With PET-OMAD-S (machine-learned potential), we obtain for wurtzite BeTe an elastic constant C44 of 34.02 GPa, a highest zone-centre vibration of the computed cell of 511.8 cm⁻¹, a Poisson's ratio (Hill average) of 0.222, a longitudinal speed of sound in a polycrystal of 4.695 km/s, a transverse speed of sound in a polycrystal of 2.808 km/s and an elastic Debye temperature of 329.5 K. With PET-OMat-S (machine-learned potential), we obtain for CrB2 (R-3m) (on the lattice of MoB2) a lowest optical phonon at the zone centre (negative if imaginary) of 192.3 cm⁻¹. As measured, NaHSe (II, R-3m) has a formation enthalpy of -27.8 kcal/mol. Calculations on NaHSe (R3m) with DFT-r2SCAN yield a formation energy of -0.70 eV/atom. Calculations on RhPtZnCd (Pmmm) with DFT-PBEsol yield a density of states within about 0.2 eV of the Fermi level of 0.278 states/eV per atom, a shear modulus (Hill average) of 54.59 GPa, a Young's modulus (Hill average) of 148.8 GPa, a Drude plasma energy (mean over directions) of 5.321 eV, a resistivity times mean free path, ρλ (mean over directions) of 14.63 10⁻¹⁶ Ω m² and a Poisson's ratio (Hill average) of 0.362. Calculations on Mg2STe (R3m) (+1.5% biaxial strain in the (0001) plane) with DFT-PBEsol yield an energy relative to the unstrained cell of 2.918 meV/atom and a mean in-plane stress, positive in tension of 1.128 GPa. With mTASK, we obtain for La3AlO (Pm-3m) (remark: doubtful) a density of states within about 0.2 eV of the Fermi level of 0.532 states/eV per atom. With MS1, we obtain for BaPbF4 (P4/mmm) a volume of 18.8 Å³/atom. With BEEF-vdW, we obtain for In3GaP3Sb (Pm) a volume of 27.7 Å³/atom.